DFT results

compound & space group & system & functional & lowest zone-center optical phonon frequency (negative if imaginary) [1/cm] \\
\hline
Cd2HgS2Se & P3m1 & -0.8% biaxial strain in the (0001) plane & Stillinger-Weber (force field) & 54.75 \\
NbC & P63/mmc & - & DFT (PBEsol) & 70.74 \\